Calculated properties

compound  space group  system  theory  remark  result
free-standing (211) slab of antipolar orthorhombic (Pbca) ZrO2 with 5 cation layers  -  Miller indices referred to a 10.1 × 5.3 × 5.1 Å cell, 4 H2O adsorbed per 91 Å² surface cell on each side  LDA on r2SCAN+rVV10 geometries  not checked against measurements  E − E_ref (ref.: bulk monoclinic P21/c with isolated H2O at 0 K) 84.1 meV per cation; energy of the uncleaved crystal above the bulk monoclinic phase (space group P21/c) 26.4 meV per cation
isolated neutral La–Ir diatomic system  -  ΔE = E_pair − ΣE_atom, lowest electronic state identified  scalar-relativistic Hartree-Fock  not checked against measurements; lacks spin-orbit coupling, which matters here  interaction energy ΔE_int at 1.1 Å 205.4 eV; interaction energy ΔE_int at 1.2 Å 127.0 eV; interaction energy ΔE_int at 1.3 Å 78.18 eV; interaction energy ΔE_int at 1.4 Å 47.58 eV; interaction energy ΔE_int at 1.5 Å 28.23 eV; interaction energy ΔE_int at 1.6 Å 16.01 eV
aqueous conversion of [Ni(H2NSO3)(H2O)5]⁺ (octahedral, triplet, ligand bound by 1 amide N) to [Ni(H2NSO3)(H2O)4]⁺ (octahedral, triplet, ligand bound by 1 amide N and 1 sulfuryl O)  -  balanced by liquid water; ligand, in any protonation state: sulfamate  r2SCAN-D4/SMD//B3LYP-D4 with no outer waters  not checked against measurements; a structure keeps a stray imaginary mode  change in standard Gibbs free energy at 25 °C 17.9 kJ mol⁻¹
indium nitride  P6_3mc  vacancy on the N site at the (0001) I2 SF, net charge +1 e  DFT (r2SCAN)  not checked against measurements  dopant segregation energy at the site closest to the fault plane, taken from the side of the polar fault with the lower dopant energy, negative values meaning segregation is favored 0.049 eV; dopant segregation energy at the most favorable site near the fault, taken from the side of the polar fault with the lower dopant energy, negative values meaning segregation is favored 0.005 eV
LiPt3B  P-62m  at the r2SCAN equilibrium geometry  DFT (r2SCAN)  -  average Fermi velocity 7.19 ×10⁵ m/s
clean Mo(110)  -  intact adsorbed NMe3, coverage 0.89 × 10¹⁴ cm⁻²  r2SCAN on r2SCAN+rVV10 geometries  -  work function Φ of the adsorbate/substrate system 3.62 eV
aqueous ligand exchange [Al(H2O)6]³⁺ + C3H2O4²⁻ → [Al(C3H2O4)(H2O)4]⁺ + 2 H2O  -  ligand, in any protonation state: malonate  r2SCAN-D4/SMD//B3LYP-D4 with no outer waters  the same calculation in ωB97M-V/SMD missed its lab check; the method's mean absolute error on like measurements is 8.8 log units  log₁₀ K_bind (25 °C) 25.3
a-HfO2 with an OH site density of 6.7 sites/nm²  -  reaction O-H* + RuCpEt(CO)2 → O-RuEt(CO)2* + CpH (RuCpEt(CO)2 = dicarbonyl(cyclopentadienyl)(ethyl)ruthenium), 1.19 nm² surface unit cell, gas-phase pressure of 10 Pa  transition-state theory on HSE06-D3(BJ)//r2SCAN+rVV10  r2SCAN+rVV10 missed its lab check on sticking probabilities; a higher saddle may lie on the way; one patch of a glass that a learned potential made  lg(r_net / s⁻¹) per site, competing pathways excluded, T = 150 °C -6.2; lg(r_net / s⁻¹) per site, competing pathways excluded, T = 250 °C -5.3; lg(r_net / s⁻¹) per site, competing pathways excluded, T = 350 °C -4.7; lg(r_net / s⁻¹) per site, competing pathways excluded, T = 450 °C -4.3
a-InGaZnO (In:Ga:Zn = 1:2:1)  -  O atom (bonded to 2 In and 2 Ga; 3.16 Å from the defect) at an O vacancy (charge +2; the missing O was bonded to 3 Ga; nearest metals Ga at 2.5 Å, Ga at 2.6 Å, Ga at 2.8 Å, Zn at 3.5 Å and Ga at 3.6 Å)  DFT (r2SCAN)  not checked against measurements; a learned potential made the glass; includes a lasting rearrangement of the glass; without the cell's charged background, about 0.2 eV higher per unit of positive charge; with the core hole its sign may differ  O 1s binding energy shift in the initial-state approximation, relative to the O mean in the pristine film 0.38 eV; initial-state contribution to the O 1s binding energy shift, referenced to the same atom with no defect present 0.10 eV
clean Cu(111)  -  tetrakis(ethylmethylamido)hafnium adsorbed on a full inhibitor layer of acetic acid (bound by AcOH → C2H3O2* + ½ H2; 6.7 per nm²), less one molecule per cell,, 1.48 nm² surface unit cell, gas-phase pressure of 10 Pa  transition-state theory on r2SCAN+rVV10  not checked against measurements; with estimated vibrations  log10 θeq of the intact molecule at 250 °C, neglecting reactions -9.9
elementary step COH* → CO* + H* at the N/Ti-terminated (100) surface of TiN  -  -  harmonic transition-state theory on r2SCAN+rVV10//rev-vdW-DF2  the same calculation in rev-vdW-DF2 missed its lab check on barriers  log10 of the forward rate constant in s⁻¹ at 200 °C 4.4; log10 of the forward rate constant in s⁻¹ at 300 °C 5.7; log10 of the forward rate constant in s⁻¹ at 400 °C 6.7; log10 of the reverse reaction rate per site in s⁻¹ at unit coverages and 300 °C -4.1
threefold-coordinated Si with two O and one Si neighbours and an unpaired dangling bond, near the SiO2/Si(110) interface  -  1.4 Å into the amorphous SiO2 from interface 1, total charge 0, reaction: Si• + NH3 → Si-NH2 + H  hybrid DFT (HSE06)  one path at one site in one model; the released atom ends up bonded, not free; an end point may not be fully relaxed; not checked against measurements  initial-state energy, EIS, with the lone neutral dangling bond and NH3 in the gas phase as the energy zero 0.48 eV
one Mo atom on free-standing monolayer 1T-TiS2 with one S vacancy in the upper face  -  -  RPBE on r2SCAN+rVV10 geometries  not checked against measurements; assumes that the spin changes freely  energy barrier for passing through the monolayer from its lowest-energy site 1.59 eV
Ta at the Σ7 STGB (boundary plane (21-30), tilt axis [0001]) in hcp Ru  -  1.64 solute atoms/nm²  DFT-PBEsol  the same calculation in r2SCAN missed its lab check  lowest segregation energy E_seg,min with respect to the most stable solute site in bulk Ru (negative if bound) -1.14 eV
Co(CH2CHCH2)* + H* -> Co* + CH3CHCH2* on CoSi(100) (Co/Si termination)  -  -  r2SCAN+rVV10//rev-vdW-DF2  the same calculation in rev-vdW-DF2 missed its lab check; the energy of spin polarization is rev-vdW-DF2's; may be too high, as its change with spin is borrowed; the saddle is only one stage's, and another may be higher; DFT didn't follow the whole path; the saddle is mainly another motion than the bond's breaking; the slab's lower magnetic state isn't used  ETS − EIS, with the reactants adsorbed separately as the initial state 1.16 eV
elementary step acac* + H2O* -> Hacac* + OH* on the Pt(111) surface  -  Hacac: acetylacetone (enol), acac: acetylacetonate  r2SCAN+rVV10//rev-vdW-DF2  not checked against measurements  ΔE of reaction with adsorbates at infinite separation 0.27 eV